crystal; symmetry; system; theory; remark; result
(1 0 0)-oriented V3Ru5 surface; Pbam; 13.0 Å film; HSE12s; doubtful: it includes the strain energy of another functional's geometry; γ_surf 3.5 J m⁻²
(0 0 1)-oriented Y2Ge3 surface; Immm; 12.5 Å film; r²SCAN+SOC; -; electron work function 2.2 eV